Computed values

Q: What does r2SCAN meta-GGA give for ruthenium-99 Mössbauer spectra of intermetallic CrRu$_{2}$Ir$_{5}$ (space group Fmm2)?
A: The isomer shift against Ru metal (Ru) is -0.13 mm/s, the quadrupole coupling (Ru) is -0.07 mm/s, the field gradient Vzz (Ru) is -0.88 ×10²¹ V/m² and the field gradient's asymmetry (Ru) is 0.03.

Q: What does r2SCAN meta-GGA give for ruthenium-99 Mössbauer spectra of intermetallic Sc$_{2}$RuIn$_{2}$ (space group I4/mmm)?
A: The isomer shift against Ru metal (Ru) is 0.01 mm/s, the quadrupole coupling (Ru) is 0.68 mm/s, the field gradient Vzz (Ru) is 8.74 ×10²¹ V/m² and the field gradient's asymmetry (Ru) is 0.00.